compound; space group; system; theory; remark; ΔE relative to the Immm configuration [meV atom⁻¹]
Ge₃SiO₈; No. 47; -; PW91; doubtful: it includes the strain energy of another functional's geometry; 11.19
TiHf₂N₃; No. 12; C2/m ordering; rVV10; doubtful: it includes the strain energy of another functional's geometry; 2.531